Simulation summary

At the DFT (PBEsol) level, ordered Mg<sub>0.5</sub>Zn<sub>0.5</sub>S<sub>0.75</sub>Te<sub>0.25</sub> (space group Cmmm) shows a N(E) within ~0.2 eV of E<sub>F</sub> of 0.111 states/eV per atom, a Voigt–Reuss–Hill shear modulus of 42.90 GPa, a VRH-averaged elastic modulus E of 108.4 GPa, a Poisson's ratio (Hill) of 0.263, a longitudinal sound speed in the polycrystalline material of 5.433 km s⁻¹ and a transverse sound velocity v<sub>t</sub> of the polycrystalline aggregate of 3.079 km s⁻¹.

At the optB88-vdW level, YO<sub>2</sub> (space group P-1) shows a N(E) within ~0.2 eV of E<sub>F</sub> of 0.592 states/eV per atom.

At the DFT (PBEsol) level, ordered MgSn<sub>0.5</sub>Si<sub>0.5</sub>N<sub>2</sub> (space group I-42m) (under 4 GPa) (remark: without LO-TO splitting) shows an ω<sub>max</sub>(Γ) of 797 cm⁻¹.

At the HSE12s level, GaHg<sub>2</sub>Y<sub>3</sub> (space group P4/mmm) shows a calculated band gap of 0.00 eV.